Crystal; Theory; Remark; E_TS − E_IS, with the reactants adsorbed separately as the initial state [eV]
reaction CoCp2* + H* → Co(Cp)* + CpH* on Co/Si-terminated CoSi(100); optB88-vdW//rev-vdW-DF2; "the same calculation in rev-vdW-DF2 missed its lab check; the path may rise further; only an estimate, as no saddle converged"; 1.68